LDA gives tetragonal BaAgGe3 [#107] a mean atomic volume of 21.7 Å^3/atom.
optB88-vdW predicts that rhombohedral CaZn2Si [#166] has an electronic DOS in a window of about ±0.2 eV centered on the Fermi energy of 0.446 states/eV per atom and a mean Fermi velocity ⟨vF⟩ of 6.407 10⁵ m/s.
TM gives orthorhombic Cs2NaInBr3Cl3 [#42] a mean atomic volume of 31.1 Å^3/atom.
HSE predicts that cubic YRhAgZn [#216] has a calculated energy band gap of 0.00 eV.
MS1 predicts that orthorhombic SrMg2Ti2O7 [#44] (at 8 GPa) has a mean atomic volume of 10.6 Å^3/atom.
HSE gives tetragonal Rb2CdF4 [#139] a calculated minimum vertical band gap of 6.922 eV.
SevenNet-l3i5 (machine-learned potential) predicts that hexagonal MgZrSe2 [#194] has a lowest zone-centre optic mode frequency (negative when imaginary) of 50.16 cm⁻¹.
MGGAC gives tetragonal Zn2Pb3Te5 [#119] a hole eff. mass (directional harmonic avg.) of 0.505 m₀.
PET-OMAD-S (machine-learned potential) predicts that tetragonal TaHfRu6 [#123] (remark: without LO-TO splitting) has an ω_max(Γ) of 217 cm⁻¹.
CAM-B3LYP predicts that wurtsalt ZnZrN2 (at 10 GPa) has a calculated minimum vertical band gap of 6.997 eV.
GGA-PBEsol gives hexagonal Ba2NI [#194] (at 0.5 GPa) a mean atomic volume of 30.2 Å^3/atom.
GGA-PBEsol gives orthorhombic PbHgS2 [#26] (remark: doubtful) a hole eff. mass (directional harmonic avg.) of 0.939 m₀.
PET-OMat-S (machine-learned potential) gives hexagonal Ti4CuInN2 [#187] an elastic stiffness coefficient c44 of 65.58 GPa, a VRH Poisson's ratio of 0.270, a longitudinal sound velocity vl (polycrystalline) of 6.269 km/s, a transverse elastic wave velocity in the polycrystal of 3.521 km/s and a θD from the mean sound velocity of 488.9 K.
CAM-B3LYP predicts that tetragonal AgSc4AlSe8 [#111] has a calculated minimum vertical band gap of 5.355 eV.
HSE06+BSE predicts that trigonal Mg2TiO4 [#164] (+3% shear strain between [1-100] and [0001]) has an Eb (lowest direct exciton) of 1.926 eV, an energy of the first bright exciton of 4.450 eV and a n(589 nm) with excitonic effects of 1.918. Experiment gives unstrained Mg2TiO4 (cubic, Fd-3m) a refractive index of 1.959 (at 589 nm).
PET-OMat-S (machine-learned potential) predicts that orthorhombic B2NP [#31] has an E_f of -0.36 eV per atom.